- Pm-3m Cu3Au(100) on Fm-3m HfN(100): r2SCAN+rVV10 interfacial work of separation 2.72 J/m2, shortest interatomic distance across the interface 2.12 Å, CPD 2.52 eV
- P6<sub>3</sub>/mmc MoSe<sub>2</sub>(0001) with a Pm-3m KMgH<sub>3</sub>(110) overlayer, lattice match 2: r2SCAN+rVV10 interfacial work of separation 0.248 J/m2, shortest interatomic distance across the interface 2.85 Å, interfacial dipole -0.258 eV
- Im-3m Nb(110) on P63/mmc PtSn(10-10): r2SCAN+rVV10 interfacial work of separation 2.86 J/m2, shortest interatomic distance across the interface 2.74 Å, CPD 0.144 eV
- P21/c LaTaO4(001) on Pnma YScO3(100), fit 3: r2SCAN+rVV10 with HSE06 band edges valence band offset E<sub>v</sub>(LaTaO<sub>4</sub>) − E<sub>v</sub>(YScO<sub>3</sub>) 0.607 eV, conduction band offset E<sub>c</sub>(LaTaO<sub>4</sub>) − E<sub>c</sub>(YScO<sub>3</sub>) -0.697 eV
- Ir(001) coating on NaF(110): r2SCAN+rVV10 (remark: this method failed a lab check: a work of adhesion's change between two substrates) interfacial work of separation 0.810 J/m2, W<sub>adh</sub> (upper limit 2 × metal surface energy) 0.813 J/m2, wetting angle 140 °
- Pm-3m BaSnO<sub>3</sub>(110) with a Pnma K<sub>2</sub>SO<sub>4</sub>(010) overlayer: r2SCAN+rVV10 interfacial work of separation 1.05 J/m2, shortest interatomic distance across the interface 2.31 Å, interfacial dipole -0.851 eV
- Pm-3m TbMg(110)/F-43m AlP(110) stack: r2SCAN+rVV10 with HSE06 band edges (remark: this method failed a lab check: a barrier's change between two metals on one substrate; 4f levels left out) n-type Schottky barrier 0.439 eV, p-type Schottky barrier 1.83 eV
- Pt(111) coating on Sr-terminated SrHfO<sub>3</sub>(010): r2SCAN+rVV10 interfacial separation 2.47 Å
- Ge<sub>4</sub>SeTe<sub>3</sub> (P2/c): HSE06 computed energy band gap 0.59 eV
- F-43m AlSb(110) with a P2<sub>1</sub>/m MoTe<sub>2</sub>(001) overlayer: r2SCAN+rVV10 (remark: this method failed a lab check: work of separation) interfacial work of separation 0.129 J/m2
- C2/c Y2SiO5(20-1) on C2/c Nb2O5(001): r2SCAN+rVV10 with HSE06 band edges valence band offset E<sub>v</sub>(Y<sub>2</sub>SiO<sub>5</sub>) − E<sub>v</sub>(Nb<sub>2</sub>O<sub>5</sub>) 0.0569 eV, conduction band offset E<sub>c</sub>(Y<sub>2</sub>SiO<sub>5</sub>) − E<sub>c</sub>(Nb<sub>2</sub>O<sub>5</sub>) 2.51 eV
- AlCuNi (P3m1): r²SCAN total magnetic moment per atom 0.00 μ_B/atom